Computed values

crystal & symmetry & case & method & remark & result & measured \\
\hline
orthorhombic Nb7TaP8 & Cmm2 & neutral missing Nb atom (v_{Nb}) (site 1 of 4), cell size N_atoms = 32 & r2SCAN & - & mean outward shift of the defect site's first shell of neighbours -0.003 Å; largest shift of a host atom 0.052 Å & - \\
monoclinic Al4SrO7 & C2/c & Cd incorporated on the Al sublattice (Cd_{Al}) (site 1 of 2), 1 of 16 replaced & GAM & - & net spin moment of the cell 1 μB; largest spin moment on one atom 0.500 μB & - \\
monoclinic InZn2Y8 & C2/m & (010) surface plane, 7.7 Å thick film & LDA & doubtful: it includes the strain energy of another functional's geometry & surface energy 1.23 J/m² & - \\
monoclinic TaSe2H & Cm & - & rVV10 & - & bulk modulus 53 GPa & - \\
WTaS3Se & - & P incorporated on the S sublattice (P_{S}) (site 1 of 3) in a sheet, 1 of 18 replaced & HSE06 & - & density of states within about 0.4 eV of the Fermi level 0.274 states/eV per atom & - \\
fluorite-type NiSi2 & - & (311) surface plane, 19.5 Å thick film & r2SCAN & - & work function 4.95 eV & NiSi2 (Fm-3m): work function = 5.03 eV \\
tetragonal GaMnV & I4mm & neutral vanadium-on-Ga antisite defect, 27-atom supercell, referenced to the pure elements & HSE06 & doubtful: it includes the strain energy of another functional's geometry & formation energy -0.76 eV & - \\
trigonal CaGeSeO6 & P312 & (11-20) surface plane, 9.8 Å thick film & HSE06 & - & electron affinity 4.19 eV & - \\